PBEsol ΔSCF on r²SCAN+rVV10 geometries predicts that a C atom (in C6H18N3Si; bonded to 3 H and N; 5.1 Å above the adsorbate-free surface's top heavy atom; one of 5 alike) of reacted SiH(NMe2)3 (split into C6H18N3Si (on Ta) and H (on Ta)) on bare Ta(110) (coverage 0.81 per nm²) (remark: not checked against measurements; other products may be lower; the hole is probably overscreened in this small cell; a charge-transfer final state, so the main line may lie higher) has a ΔBE(C 1s) vs. C bonded to 3 H and N in SiH(NMe2)3(g) (adsorbate-free surface work function added) of -0.02 eV.

hybrid DFT (HSE06) predicts that V_O near the a-HfO2/a-Al2O3 interface (in the amorphous Al2O3, 0.1 Å away from interface 1) (remark: one site in one model; the glass itself may hold the carrier; the defect moves or rebonds away from this site; a lower structure may be missing; this method missed its lab check) has a thermodynamic charge-state transition energy (+2/-1) measured from the valence band top of amorphous HfO2 of 4.89 eV.

rev-vdW-DF2//r²SCAN+rVV10 gives B2H6/monolayer WSe2, freestanding (intact molecule, surface coverage 0.66 nm^-2) (remark: not checked against measurements) an electronic adsorption energy ΔE_ads, exothermic negative of -0.22 eV.

r²SCAN+rVV10 predicts that a Pt atom (in C8H13Pt; bonded to 7 C) of the adsorbed product of the step Pt(MeCp)Me3 → Pt(MeCp)Me2* + Me* on bare Rh(111) (coverage 1.01 per nm²) (remark: the product may have lower forms) has a shortest Pt–C bond length of 2.02 angstrom, a maximum bond distance r_max(Pt–C) of 2.38 angstrom and a vertical distance above the highest heavy atom of the adsorbate-free surface of 4.0 angstrom.

PBEsol ΔSCF on r²SCAN+rVV10 geometries predicts that a C atom (in C2H5; bonded to 2 H and C, and to Si of the surface) of reacted AlEt3 (split into C4H10AlCl (with Cl from the slab, with no bond to the surface) and C2H5 (on Si)) on Cl/Si0.5Ge0.5(100)-(2×1) with two Cl per dimer, one on each atom (surface concentration Γ = 0.82 nm⁻²) (remark: its lab check passed, but had no case like this; one random arrangement of the alloy; other products may be lower) has a C 1s core-level binding energy (CLBE, from the surface's pre-adsorption vacuum level, aligned to one measured peak) of 289.30 eV.

r²SCAN+rVV10 predicts that the band of the antisymmetric deformation of CH3 bonded to C (mixed with the scissor of CH2 bonded to C and N; 13 modes per cell) at the reacting site after the step O-H* + Hf(NEt2)4 → O-Hf(NEt2)3* + HNEt2 on α-cristobalite SiO2(101) with a single-silanol density of 4.9 nm⁻² (simulation cell of 1.6 nm²) (remark: the product may have lower forms) has a contribution of the assigned motion to the band of 76 %.

r²SCAN+rVV10 gives the reaction Si-O + CH3OH → Si-OCH3 + H-O of one molecule with one Si-O bond in amorphous Si28B6P4O75 (BPSG, 3 B : 2 P : 14 Si) (single site chosen for a low-energy product: bond length 1.64 Å, Si under attack bound to 4 O, departing O bound to 1 P and 1 Si with a bond angle of 137°) (remark: this method missed its lab check on reaction energies; the glass is a bond-switching model) a ΔE_rxn (vs. free molecule + empty glass, negative = favourable) of -0.74 eV.

RPBE//rev-vdW-DF2 predicts that the reaction Ir(hfac)(CO)2* → Ir(CF3C(O)CC(CF3)O)(CO)2* + H* on Ir(211) precovered with 7.7 O per nm² (1.82 nm² cell, hfac: hexafluoroacetylacetonate) (remark: the barrier may be far too high, as the path may not begin at the reactant's lowest pose) has an ETS − E(gas-phase reactant) of 4.90 eV.

r²SCAN+rVV10 predicts that the etch step (*Ge)2GeCl2 + HF(g) → (*Ge)GeCl2F + *GeH (HF breaking the Ge-Ge back bond; once the site has reacted with 1 Cl2) on Cl/Ge(100)-(2×1) with Cl-Ge-Ge-Cl dimers (in-plane cell area of 1.28 nm²) (remark: includes the strain of a crowded layer) has an outward supercell dipole with surface-bound products minus that of the starting surface of 0.02 e Å.

HSE06-D3(BJ) on r²SCAN+rVV10 geometries predicts that atomic phosphorus (one atom) on free-standing pristine ML 1H-WSe2 (remark: r2SCAN+rVV10 missed the one such barrier measured; bonds of the sheet break open; partly strain, at r2SCAN+rVV10's lattice constant) has a transition-state energy for permeation relative to the free atom of 1.52 eV.

DFT (r2SCAN) predicts that an O atom (bonded to 1 In and 2 Ga; 3.90 Å from the defect) at an O vacancy (charge 0; the missing O was bonded to 3 In; nearest metals In at 1.8 Å, In at 2.0 Å, In at 2.5 Å, Zn at 3.4 Å and Ga at 3.5 Å) in non-crystalline In–Ga–Zn oxide with [In]:[Ga]:[Zn] = 2:3:1 (remark: not checked against measurements; a learned potential made the glass; with the core hole its sign may differ) has an O 1s XPS binding energy shift (initial-state approximation) referenced to the mean of all O sites in the defect-free film of -0.29 eV and an initial-state oxygen 1s core-electron binding energy minus that of the same atom without the defect of -0.02 eV.

r²SCAN-D4//ωB97X-D3(BJ) gives the protonolysis reaction In(NH2)2F(g) + NH3(g) → In(NH2)3(g) + HF(g) a 298 K reaction enthalpy of 69.3 kJ mol⁻¹.

PBEsol on r²SCAN geometries predicts that potassium diffusion via vacancies in TiN in Fm-3m (substitutional on the Ti site, paired with V_Ti) (remark: the same calculation in r2SCAN missed its lab check) has an activation energy for diffusion with a frozen-in vacancy concentration of 3.72 eV.

DFT (r2SCAN) gives In grain-boundary diffusion in the Σ = 11 (113)[1-10] symmetric tilt GB of FCC Cu (remark: this method missed its lab check) an activation energy for diffusion along [1-10] (including any defect formation energy) of 1.35 eV, an activation energy for diffusion along [33-2] (including any defect formation energy) of 1.70 eV, a minimum activation energy over directions, referenced to bulk diffusion of -0.35 eV and a lowest grain-boundary diffusion activation energy relative to bulk, including the segregation energy of -0.73 eV.

r²SCAN+rVV10 predicts that SF6 adsorbed on the hydroxylated (0001) surface of wurtzite ZnO with 5.6 bridging OH per nm² (intact molecule, surface coverage 0.92 nm^-2) (remark: the slab has an unscreened polarization field) has a net charge of the adsorbed species by Bader partitioning of -0.05 e and a vacuum energy level shift on adsorption of 0.02 eV.

r²SCAN+rVV10 predicts that the reaction Al-N-H* + Ti(NMe2)4 → Al-N-Ti(NMe2)3* + HNMe2 (next cycle's ligand exchange; following N-H* + AlMe3 → N-AlMe2* + CH4 and then N-AlMe2* + NH3 → N-AlMe(NH2)* + CH4 and then N-AlMe(NH2)* + NH3 → N-Al(NH2)2* + CH4; the grafted Al is bonded to one N and two NH2 of the surface) on β-Si3N4(0001) with 6.0 NH2 and 6.0 NH per nm² (1.50 nm² cell) has a TS bond length of the new H-N bond of 1.33 angstrom, a TS bond length of the new Ti-N bond of 2.17 angstrom, a saddle-point distance R(N···H) of the bond broken in the reaction of 1.27 angstrom, a saddle-point distance R(Ti···N) of the bond broken in the reaction of 2.42 angstrom and a lower limit on νi of the TS imaginary mode of 1084 cm-1.